chalcopyrite MgSiAs$_{2}$ by PBEsol -> volume 23 Å³ per atom
ordered Si$_{0.5}$Ge$_{0.5}$ in Pnma, under uniaxial strain of +1% in the [010] direction by MACE-MPA-0 (machine-learned potential) -> volume 22 Å³ per atom